Calculated properties

Ge1 Si5 (Imm2, orthorhombic), at a pressure of 6 GPa
functional: PBEsol+SOC
computed direct gap E_g,dir: 0.819 eV

Hf2 S2 Se4 Sn1 (C2, monoclinic)
functional: mTASK
directionally averaged hole effective mass (harmonic mean): 0.738 m_e

Al2Sc3N5 (C2/m)
functional: LC-ωPBE
remark: without LO-TO splitting
highest phonon wavenumber at q = 0 (without LO–TO splitting): 788 cm-1

Sn2Ge7Si (Cm)
functional: PBEsol
atomic volume: 25 A^3/atom